Crystal, Space group, System, Functional, Remark, Result
Pb3MgTeS2Se, "P1, triclinic", at 1 GPa, SCAN0, -, computed VBM–CBM gap 1.72 eV
GaZn2Y3, "P-3m1, trigonal", +0.8% biaxial strain in the (0001) plane, DFT-LDA, -, N(E) within ~0.2 eV of EF 0.933 states/eV per atom
SrAl2P2, P63/mmc, -, PET-OMAD-S+D3(BJ) (machine-learned potential), without LO-TO splitting, maximum zone-center phonon frequency (no LO-TO splitting) 427 cm-1
NiAs-type NbS, "P63/mmc, hexagonal", at 5 GPa, HSE, -, computed VBM–CBM gap 0.00 eV